- PtZn7 (Fm-3m, #225), biaxially strained by +1% in the (110) plane: WC (remark: doubtful: the k-mesh, or the interpolation on it, may be too coarse) energy relative to the unstrained cell 1.237 meV/atom, mean in-plane stress, positive in tension 1.593 GPa
- BaAg2SiO3Se (Cmm2, #35), ε_biax = +2% in the (100) plane, all other strains zero: PET-MAD-S 1.6 (machine-learned potential) energy relative to the unstrained cell 5.368 meV/atom, mean in-plane stress, positive in tension 2.281 GPa